Simulation summary

crystal & symmetry & case & method & remark & result \\
\hline
ZrOsAs & P31m & - & DFT-HSE06 & doubtful: the cell's symmetry or starting geometry may have kept it from a lower structure & density of states within about 0.4 eV of the Fermi level 0.389 states/eV per atom \\
CuHf$_{2}$Bi$_{3}$ & P$\bar{4}$m2 & As atom occupying a Bi lattice site (AsBi) (8-fold site), 1 in 12 & DFT-PBEsol & - & density of states within about 0.4 eV of the Fermi level 0.579 states/eV per atom \\
Si$_{5}$CGe$_{4}$ & Cm & In atom occupying a Si lattice site (InSi) (site 4 of 5), 1 in 20 & HSEsol & - & density of states within about 0.4 eV of the Fermi level 0.094 states/eV per atom \\
Al$_{9}$NiPt$_{5}$ & R3 & - & DFT-PBEsol & - & density of states within about 0.4 eV of the Fermi level 0.210 states/eV per atom; shear modulus (Hill average) 81.02 GPa; Young's modulus (Hill average) 208.2 GPa; highest zone-centre vibration of the computed cell 395.6 cm⁻¹; energy of mixing from Al3Ni2 and Al3Pt2 in the P-3m1 structure 9.539 meV/atom; Poisson's ratio (Hill average) 0.284 \\
Sc2AgGa2 & P4/mbm & neutral H interstitial, 30-atom cell & DFT-r2SCAN & - & density of states within about 0.4 eV of the Fermi level 0.539 states/eV per atom \\
Rh$_{3}$In & I4/mmm & Zn atom occupying an In lattice site (ZnIn), 1 in 8 & HISS & - & density of states within about 0.4 eV of the Fermi level 0.447 states/eV per atom \\
TaW$_{2}$SnS$_{8}$ & P3m1 & neutral antisite Ta on the W sublattice (TaW) (site 2 of 2), 36-atom cell & DFT-HSE06 & - & density of states within about 0.4 eV of the Fermi level 0.236 states/eV per atom \\
La$_{4}$GeTe$_{3}$ & Cmmm & Al atom occupying a Ge lattice site (AlGe), 1 in 4 & DFT-r2SCAN & - & density of states within about 0.4 eV of the Fermi level 0.460 states/eV per atom \\
Ta$_{2}$Nb$_{4}$CN$_{5}$ & Pmm2 & Sb atom occupying a Ta lattice site (SbTa) (next to 6 N), 1 in 8 & DFT-PBEsol & - & density of states within about 0.4 eV of the Fermi level 0.293 states/eV per atom \\
Ca$_{2}$Ga$_{5}$Al$_{3}$ & P$\bar{4}$m2 & neutral missing Ca atom (VCa), 30-atom cell & DFT-PBEsol & - & density of states within about 0.4 eV of the Fermi level 0.283 states/eV per atom \\
HfZrTi$_{2}$Se$_{8}$ & C2/m & - & rev-vdW-DF2 & - & density of states within about 0.4 eV of the Fermi level 0.266 states/eV per atom \\
AgCuIn$_{4}$ & Fmmm & Li atom occupying a Cu lattice site (LiCu), 1 in 4 & DFT-PBEsol & - & density of states within about 0.4 eV of the Fermi level 0.362 states/eV per atom \\
rock-salt TiC & Fm-3m & Ca substituting for Ti, 1 in 16 & DFT-PBEsol & - & density of states within about 0.4 eV of the Fermi level 0.227 states/eV per atom \\
Sr$_{2}$IrZn$_{7}$ & P$\bar{4}$m2 & neutral missing Sr atom (VSr), 30-atom cell & DFT-HSE06 & - & density of states within about 0.4 eV of the Fermi level 0.414 states/eV per atom \\
D022 tantalum trialuminide & - & - & vdW-DF3-opt2 & - & density of states within about 0.4 eV of the Fermi level 0.195 states/eV per atom \\
In$_{6}$Ga & C2/m & neutral H at an interstitial site (H$_{\mathrm{i}}$), 28-atom cell & MS-PBEl & - & density of states within about 0.4 eV of the Fermi level 0.417 states/eV per atom \\